DFT results

monoclinic HfO2 (P2_1/c, #14), Mo replacing Hf, total spin moment of 1 μB in the +1 charge state and 2 μB in the 0 charge state; hybrid DFT (HSE06) (remark: such values missed their lab check); emission bandwidth at 0 K for electron capture by a center of charge +1: 0.57 eV